AgScMoO₅ in I4/mmm, No. 139 / r2SCAN meta-GGA / computed band gap 1.75 eV
Mg₂O in P3̄m1, No. 164 / r2SCAN meta-GGA / net spin moment 0.00 μB per atom
PrZrCl₇ in P1̄, No. 2 / r2SCAN+rVV10 / crystal density 2.85 g/cm^3 / E_hull (compound itself excluded from the hull) 62 meV atom⁻¹
Ir₂Au₃ in P4/nmm, No. 129 / DFT (PBEsol) / average volume per atom 15.8 Å³/atom
FeCo₃ in P6̄m2, No. 187 / r2SCAN meta-GGA / crystal density 8.77 g/cm^3 / E_hull (compound itself excluded from the hull) 181 meV atom⁻¹ / cohesive energy per atom 4.64 eV per atom / density of states at the Fermi level 0.84 per eV per atom
Y₂IrO₅ in P2₁2₁2₁, No. 19 / r2SCAN meta-GGA / largest site-resolved magnetic moment 0.46 Bohr magnetons / volume magnetization μ0M 0.12 T / energy of the lowest non-ferromagnetic order relative to the ferromagnetic state 3 meV per magnetic atom
YMo₂N₃ in Cmmm, No. 65 / r2SCAN meta-GGA / formation energy from the elements -0.80 eV per atom
bixbyite In2O3 in Ia-3, (111) surface / r2SCAN meta-GGA / surface energy γ 1.01 J/m²
CsRb₂Au₃Bi₂ in R3̄m, No. 166 / HSE06 hybrid DFT / computed smallest direct gap 1.57 eV / computed band gap with SOC 1.27 eV
Pt₃GeSe₅ in P1̄, No. 2 / r2SCAN+rVV10 / formation energy from the elements -0.42 eV per atom
CuMgAlTe₃ in C222₁, No. 20 / r2SCAN+rVV10 / net spin moment 0.00 μB per atom
CuAgBi in P1, No. 1 / r2SCAN+rVV10 / crystal density 9.85 g/cm^3 / E_hull (compound itself excluded from the hull) 43 meV atom⁻¹ / cohesive energy per atom 3.24 eV per atom / density of states at the Fermi level 0.26 per eV per atom
TiNb2Al in F-43m / r2SCAN meta-GGA / bulk modulus B 152 GPa
Zr2S5 in C2/m / r2SCAN+rVV10 / formation energy from the elements -1.58 eV per atom
Cu₂IrO₅ in Cmmm, No. 65 / r2SCAN meta-GGA (remark: the magnetic order is undecided) / net spin moment 0.00 μB per atom
CoGaSe₃ in P1, No. 1 / r2SCAN+rVV10 / crystal density 5.52 g/cm^3 / E_hull (compound itself excluded from the hull) 42 meV atom⁻¹ / cohesive energy per atom 3.71 eV per atom / density of states at the Fermi level 0.08 per eV per atom